When TaWS4 (R3m) (1 + 1 superlattice) is calculated with HSE06+D3(BJ), the formation enthalpy is -1.13 eV/atom.
When SrGa3Al (I4mm) is calculated with MACE-MPA-0 (machine-learned potential), the shear modulus (VRH average) is 19.73 GPa, the Hill-averaged Young's modulus is 51.23 GPa, the elastic stiffness c11 is 61.83 GPa, the elastic stiffness c12 is 26.48 GPa, the elastic stiffness c13 is 33.73 GPa and the elastic stiffness c33 is 73.02 GPa.
We ran PET-MAD-S 1.6 (machine-learned potential) on Zr3Cu2In (P4/mmm) and found that its bulk modulus B is 99 GPa.
We ran PBEsol+DMFT on La2Ir3NiAs4 (P-4m2) and found that its largest persistent d-electron local moment in the paramagnet is 0.130 μ_B, its largest unscreened (instantaneous) d-shell local moment is 0.985 μ_B and its mass enhancement m*/m is 1.112.
When ordered Cd0.5Hg0.5As2 (F222, no. 22) is calculated with r2SCAN, the average volume per atom is 25.7 Å³/atom.